First-principles data

interstitial O near the a-Al₂O₃/a-SiO₂ interface, host a-Al₂O₃, depth from interface 2: 5.5 Å, bonded neighbors: 1 O at q = +2, 2 Al at q = -2 by r²SCAN (remark: one site in one model; shallow levels aren't counted; includes a wider rearrangement of the stack; the defect moves or rebonds away from this site; its depth differs with its charge) => most stable defect charge state with the Fermi energy at the amorphous Al₂O₃ valence-band edge 1 e, equilibrium charge state at EF = EC in a-Al₂O₃ -2 e